According to spin-polarised G0W0@HSE06, VFeO<sub>3</sub> in P2<sub>1</sub>/c (start: HSE06) has a margin from the conduction edge up to the lowest empty d level by G0W0 from HSE06 of 0.00 eV. At the spin-polarised G0W0@HSE06 level, Sr2Cu3O5 in Immm shows a margin from the conduction edge up to the lowest empty d level by G0W0 from HSE06 of 0.00 eV. At the spin-polarised G0W0@HSE06 level, In<sub>2</sub>MnZnCu<sub>2</sub>O<sub>6</sub> in Pm shows a margin from the conduction edge up to the lowest empty d level by G0W0 from HSE06 of 4.39 eV. At the spin-polarised G0W0@HSE06 level, FeVB<sub>2</sub>O<sub>6</sub> in R-3 (start: HSE06) shows a margin from the conduction edge up to the lowest empty d level by G0W0 from HSE06 of 0.00 eV.